{"compound": "the reaction CH3CH(CH3)OH* → CH3CH(CH2)OH* + H* on Rh(111) precovered with 6.0 Cl per nm²", "system": "1.01 nm² cell", "method": "harmonic transition-state theory on rev-vdW-DF2", "remark": "this method missed its lab check on clean surfaces' barriers; may be too fast, as any rise to the separated fragments isn't counted", "decadic logarithm of the forward rate coefficient in s⁻¹ at 200 °C": 4.3, "decadic logarithm of the forward rate coefficient in s⁻¹ at 300 °C": 5.5, "decadic logarithm of the forward rate coefficient in s⁻¹ at 400 °C": 6.4}
{"compound": "CHCNH₂(ads) → CHCNH(ads) + H(ads) on Al/Cu-terminated η2-CuAl(001) in the b < c < a axis setting", "method": "harmonic transition-state theory on optB88-vdW//rev-vdW-DF2", "remark": "the same calculation in rev-vdW-DF2 missed its lab check on barriers", "decadic logarithm of the forward rate coefficient in s⁻¹ at 200 °C": -0.6, "decadic logarithm of the forward rate coefficient in s⁻¹ at 300 °C": 1.7, "decadic logarithm of the forward rate coefficient in s⁻¹ at 400 °C": 3.4, "log₁₀(k_−1/s⁻¹), reverse step, per site with θ = 1 for each reacting adsorbate, T = 300 °C": 0.3, "log10 of the reactive sticking probability at 300 °C": 0.0}